| Formula | Symmetry | Case | Theory | Result |
|---|---|---|---|---|
| (001)-oriented scheelite lithium yttrium tetrafluoride surface | - | 10.7 Å thin film | r2SCAN+rVV10 | surface energy γ 0.96 J m-2 |
| MgZn5SeTe5 | P3m1 | neutral Zn self-interstitial, 36-atom cell, chemical potentials of the pure elements | PET-OMat-S (machine-learned potential) | defect formation energy 1.66 eV |
| (110)-oriented Sc5Pd4Zn surface | P4/mmm | 9.2 Å thin film | PBEsol | WF 3.65 eV |
| titanium monoaluminide | Pmma | - | LDA | DOS within ~0.2 eV of E_F 1.113 states/eV per atom |
| W4C3 | R-3m | - | r2SCAN+rVV10 | DOS within ~0.4 eV of E_F 0.483 states/eV per atom |
| enargite-type Cu3SbS4 | - | Cu-site Rh (site 2 of 2), 1-in-12 replacement | vdW-DF2 | DOS within ~0.4 eV of E_F 0.414 states/eV per atom |
| HfTiTe4 | P2/m | - | optB88-vdW | lowest zone-centre optic mode frequency (negative when imaginary) 63.70 cm⁻¹ |
| Mg4PdAu2 | R-3m | (0001) surface, 7.3 Å film | HSEsol | calculated E_gap 0.00 eV |
| MgAg5Ga6 | C2/m | neutral Mg on the Ag site (next to 6 Ag and 6 Ga), 36 atoms per supercell | HSE06 | DOS within ~0.4 eV of E_F 0.292 states/eV per atom |
| Li2GeSO2 | Cc | - | PBEsol | electron effective mass 0.40 m₀ |
| MnNi4Si2Ge4 | I-42m | - | MACE-MPA-0 (machine-learned potential) | Debye temperature Θ_D from the average sound velocity 364.6 K |
| Sn2AsTe | P-3m1 | neutral missing Sn atom (next to 6 As), 36-atom cell, chemical potentials of the pure elements | r2SCAN | defect formation energy 0.63 eV |